Calculated properties

Compound  Space group  System  Functional  Remark  Result
Ru₅Ta₃B₂  P4/mbm  negative charge carriers (e⁻)  HSE06 with spin–orbit coupling  -  Seebeck coefficient at 900 K (doping 1e+21 per cm³) -5 μV/K
MgV2O6  C2/c  holes  HSE06 with spin–orbit coupling  -  Seebeck coefficient at 900 K (doping 1e+18 per cm³) 829 μV/K; Seebeck coefficient at 900 K (doping 1e+19 per cm³) 631 μV/K; Seebeck coefficient at 900 K (doping 1e+20 per cm³) 433 μV/K; Seebeck coefficient at 900 K (doping 1e+21 per cm³) 239 μV/K
Bi₂Ca₂Sr₂S  I4/mmm  negative charge carriers (e⁻)  HSE06 with spin–orbit coupling  -  Seebeck coefficient at 900 K (doping 1e+18 per cm³) -464 μV/K; Seebeck coefficient at 900 K (doping 1e+19 per cm³) -328 μV/K; Seebeck coefficient at 900 K (doping 1e+20 per cm³) -160 μV/K; Seebeck coefficient at 900 K (doping 1e+21 per cm³) -87 μV/K
Cu4In3AlSe8  P1  holes  r2SCAN with spin–orbit coupling  The undoped crystal's own electrons and holes change the coefficient by 10 μV/K or more up to 10¹⁹ per cm³ at 600 K and up to 10²⁰ at 900 K, and the second set's often at heavier doping and lower temperature too. Those values, of which some even have their sign reversed, hang on the gap, and on giving electrons and holes the same relaxation time. r2SCAN usually makes a gap too narrow. HSE06 gives these bands a gap of 1.01 eV  Seebeck coefficient at 900 K (doping 1e+19 per cm³) 26 μV/K
Cu2SnO3  Imm2  electrons  HSE06 with spin–orbit coupling  -  Seebeck coefficient at 900 K (doping 1e+18 per cm³) -27 μV/K; Seebeck coefficient at 900 K (doping 1e+19 per cm³) -28 μV/K; Seebeck coefficient at 900 K (doping 1e+20 per cm³) -41 μV/K; Seebeck coefficient at 900 K (doping 1e+21 per cm³) -48 μV/K
trigonal Ge₂Sb₂Te₅  -  negative charge carriers (e⁻)  r2SCAN with spin–orbit coupling  The undoped crystal's own electrons and holes change the coefficient by 10 μV/K or more up to 10¹⁸ per cm³ at 300 K, up to 10¹⁹ at 600 K and up to 10²⁰ at 900 K, and the second set's often at heavier doping and lower temperature too. Those values, of which some even have their sign reversed, hang on the gap, and on giving electrons and holes the same relaxation time. r2SCAN usually makes a gap too narrow. HSE06 gives these bands a gap of 0.25 eV  Seebeck coefficient at 900 K (doping 1e+18 per cm³) 55 μV/K; Seebeck coefficient at 900 K (doping 1e+19 per cm³) 0 μV/K; Seebeck coefficient at 900 K (doping 1e+20 per cm³) -208 μV/K
vacancy-ordered double perovskite Cs2PtBr6  Fm-3m  holes  HSE06 with spin–orbit coupling  -  Seebeck coefficient at 900 K (doping 1e+18 per cm³) 819 μV/K; Seebeck coefficient at 900 K (doping 1e+19 per cm³) 621 μV/K; Seebeck coefficient at 900 K (doping 1e+20 per cm³) 423 μV/K; Seebeck coefficient at 900 K (doping 1e+21 per cm³) 230 μV/K
Fe(C₄H₄N₈)(SCN)₂·2H₂O  P-1  negative charge carriers (e⁻)  r2SCAN with spin–orbit coupling  The undoped crystal's own electrons and holes change the coefficient by 10 μV/K or more up to 10¹⁹ per cm³ at 600 K and up to 10²⁰ at 900 K, and the second set's often at heavier doping and lower temperature too. Those values hang on the gap, and on giving electrons and holes the same relaxation time. r2SCAN usually makes a gap too narrow; The electrons are so heavy that they may hop rather than move in bands, which the calculation assumes  Seebeck coefficient at 900 K (doping 1e+18 per cm³) -7 μV/K
NaBC6H3F5  P21  electrons  r2SCAN with spin–orbit coupling  -  Seebeck coefficient at 900 K (doping 1e+21 per cm³) -49 μV/K
Ca3Ga5  Cmcm  electrons  HSE06 with spin–orbit coupling  -  Seebeck coefficient at 900 K (doping 1e+20 per cm³) 17 μV/K
Nb₂Ba₆O₁₁  P1  negative charge carriers (e⁻)  HSE06 with spin–orbit coupling  -  Seebeck coefficient at 900 K (doping 1e+18 per cm³) -743 μV/K; Seebeck coefficient at 900 K (doping 1e+19 per cm³) -545 μV/K; Seebeck coefficient at 900 K (doping 1e+20 per cm³) -347 μV/K; Seebeck coefficient at 900 K (doping 1e+21 per cm³) -149 μV/K
ZnSnO3  R-3c  holes  HSE06 with spin–orbit coupling  -  Seebeck coefficient at 900 K (doping 1e+18 per cm³) 856 μV/K; Seebeck coefficient at 900 K (doping 1e+19 per cm³) 658 μV/K; Seebeck coefficient at 900 K (doping 1e+20 per cm³) 460 μV/K; Seebeck coefficient at 900 K (doping 1e+21 per cm³) 264 μV/K
Cs₂N₃Br  P4/mbm  negative charge carriers (e⁻)  HSE06 with spin–orbit coupling  -  Seebeck coefficient at 900 K (doping 1e+18 per cm³) -649 μV/K; Seebeck coefficient at 900 K (doping 1e+19 per cm³) -452 μV/K; Seebeck coefficient at 900 K (doping 1e+20 per cm³) -263 μV/K; Seebeck coefficient at 900 K (doping 1e+21 per cm³) -109 μV/K
FePS  P2₁/c  negative charge carriers (e⁻)  HSE06 with spin–orbit coupling  -  Seebeck coefficient at 900 K (doping 1e+18 per cm³) -645 μV/K; Seebeck coefficient at 900 K (doping 1e+19 per cm³) -561 μV/K; Seebeck coefficient at 900 K (doping 1e+20 per cm³) -365 μV/K; Seebeck coefficient at 900 K (doping 1e+21 per cm³) -183 μV/K
Ir₅Mg₂B₂As  P4/mbm  p-type carriers  r2SCAN with spin–orbit coupling  The undoped crystal's own electrons and holes change the coefficient by 10 μV/K or more up to 10²¹ per cm³ at 300 K, up to 10²¹ at 600 K and up to 10²¹ at 900 K, and the second set's often at heavier doping and lower temperature too. Those values, of which some even have their sign reversed, hang on the overlap, and on giving electrons and holes the same relaxation time. r2SCAN can close a real gap  Seebeck coefficient at 900 K (doping 1e+18 per cm³) -5 μV/K; Seebeck coefficient at 900 K (doping 1e+19 per cm³) -5 μV/K; Seebeck coefficient at 900 K (doping 1e+20 per cm³) -5 μV/K; Seebeck coefficient at 900 K (doping 1e+21 per cm³) -7 μV/K
MoSeS  P-6m2  p-type carriers  r2SCAN with spin–orbit coupling  The undoped crystal's own electrons and holes change the coefficient by 10 μV/K or more up to 10¹⁸ per cm³ at 600 K and up to 10¹⁹ at 900 K, and the second set's often at heavier doping and lower temperature too. Those values hang on the gap, and on giving electrons and holes the same relaxation time. r2SCAN usually makes a gap too narrow. HSE06 gives these bands a gap of 0.97 eV  Seebeck coefficient at 900 K (doping 1e+18 per cm³) 7 μV/K
hexagonal GeSb₄Te₇  P-3m1  negative charge carriers (e⁻)  r2SCAN with spin–orbit coupling  The undoped crystal's own electrons and holes change the coefficient by 10 μV/K or more up to 10¹⁸ per cm³ at 300 K, up to 10¹⁹ at 600 K and up to 10²⁰ at 900 K, and the second set's often at heavier doping and lower temperature too. Those values, of which some even have their sign reversed, hang on the gap, and on giving electrons and holes the same relaxation time. r2SCAN usually makes a gap too narrow. HSE06 gives these bands a gap of 0.10 eV  Seebeck coefficient at 900 K (doping 1e+20 per cm³) -153 μV/K
SnCa₃Sr₃S₈  R-3m  p-type carriers  HSE06 with spin–orbit coupling  -  Seebeck coefficient at 900 K (doping 1e+18 per cm³) 758 μV/K; Seebeck coefficient at 900 K (doping 1e+19 per cm³) 560 μV/K; Seebeck coefficient at 900 K (doping 1e+20 per cm³) 364 μV/K; Seebeck coefficient at 900 K (doping 1e+21 per cm³) 184 μV/K
BiAgOS  P4/nmm  p-type carriers  r2SCAN with spin–orbit coupling  The undoped crystal's own electrons and holes change the coefficient by 10 μV/K or more up to 10¹⁸ per cm³ at 600 K and up to 10¹⁹ at 900 K, and the second set's often at heavier doping and lower temperature too. Those values, of which some even have their sign reversed, hang on the gap, and on giving electrons and holes the same relaxation time. r2SCAN usually makes a gap too narrow. HSE06 gives these bands a gap of 1.12 eV  Seebeck coefficient at 900 K (doping 1e+18 per cm³) -15 μV/K
Cs₂PbN₂O₆Cl₂  I4₁/amd  negative charge carriers (e⁻)  HSE06 with spin–orbit coupling  -  Seebeck coefficient at 900 K (doping 1e+18 per cm³) -586 μV/K; Seebeck coefficient at 900 K (doping 1e+19 per cm³) -387 μV/K; Seebeck coefficient at 900 K (doping 1e+20 per cm³) -189 μV/K; Seebeck coefficient at 900 K (doping 1e+21 per cm³) -44 μV/K
Sb₄S₃  R-3m  p-type carriers  HSE06 with spin–orbit coupling  -  Seebeck coefficient at 900 K (doping 1e+21 per cm³) -8 μV/K
Cs₃TaO₈  I-42m  negative charge carriers (e⁻)  HSE06 with spin–orbit coupling  -  Seebeck coefficient at 900 K (doping 1e+18 per cm³) -746 μV/K; Seebeck coefficient at 900 K (doping 1e+19 per cm³) -548 μV/K; Seebeck coefficient at 900 K (doping 1e+20 per cm³) -351 μV/K; Seebeck coefficient at 900 K (doping 1e+21 per cm³) -164 μV/K
Heusler LiAg2In  Fm-3m  holes  HSE06 with spin–orbit coupling  -  Seebeck coefficient at 900 K (doping 1e+18 per cm³) 1 μV/K; Seebeck coefficient at 900 K (doping 1e+19 per cm³) 1 μV/K; Seebeck coefficient at 900 K (doping 1e+20 per cm³) 1 μV/K; Seebeck coefficient at 900 K (doping 1e+21 per cm³) 1 μV/K
Ge₂Sb₂Se₅  P-3m1  negative charge carriers (e⁻)  HSE06 with spin–orbit coupling  -  Seebeck coefficient at 900 K (doping 1e+21 per cm³) -105 μV/K
MgS  R3m  negative charge carriers (e⁻)  HSE06 with spin–orbit coupling  -  Seebeck coefficient at 900 K (doping 1e+18 per cm³) -464 μV/K; Seebeck coefficient at 900 K (doping 1e+19 per cm³) -270 μV/K; Seebeck coefficient at 900 K (doping 1e+20 per cm³) -113 μV/K
ScBi₃Se₆  P2₁/m  negative charge carriers (e⁻)  HSE06 with spin–orbit coupling  -  Seebeck coefficient at 900 K (doping 1e+21 per cm³) -29 μV/K
Zn₂CuSr₂P₃  P6₃/mmc  negative charge carriers (e⁻)  r2SCAN with spin–orbit coupling  The undoped crystal's own electrons and holes change the coefficient by 10 μV/K or more up to 10¹⁹ per cm³ at 600 K and up to 10²⁰ at 900 K, and the second set's often at heavier doping and lower temperature too. Those values, of which some even have their sign reversed, hang on the gap, and on giving electrons and holes the same relaxation time. r2SCAN usually makes a gap too narrow. HSE06 gives these bands a gap of 0.81 eV  Seebeck coefficient at 900 K (doping 1e+18 per cm³) 11 μV/K
HP-KB3O5  C2/c  electrons  r2SCAN with spin–orbit coupling  -  Seebeck coefficient at 900 K (doping 1e+21 per cm³) -55 μV/K
D024 Pd₃Hf  -  negative charge carriers (e⁻)  HSE06 with spin–orbit coupling  -  Seebeck coefficient at 900 K (doping 1e+21 per cm³) 8 μV/K
Sr2InTaO6  I4/m  electrons  HSE06 with spin–orbit coupling  -  Seebeck coefficient at 900 K (doping 1e+18 per cm³) -700 μV/K; Seebeck coefficient at 900 K (doping 1e+19 per cm³) -502 μV/K; Seebeck coefficient at 900 K (doping 1e+20 per cm³) -309 μV/K; Seebeck coefficient at 900 K (doping 1e+21 per cm³) -150 μV/K
ZnBaSi  P6₃/mmc  p-type carriers  HSE06 with spin–orbit coupling  -  Seebeck coefficient at 900 K (doping 1e+18 per cm³) 0 μV/K; Seebeck coefficient at 900 K (doping 1e+20 per cm³) 2 μV/K
KZn₂BO₃Br₂  R32  p-type carriers  HSE06 with spin–orbit coupling  -  Seebeck coefficient at 900 K (doping 1e+18 per cm³) 796 μV/K; Seebeck coefficient at 900 K (doping 1e+19 per cm³) 598 μV/K; Seebeck coefficient at 900 K (doping 1e+20 per cm³) 400 μV/K; Seebeck coefficient at 900 K (doping 1e+21 per cm³) 213 μV/K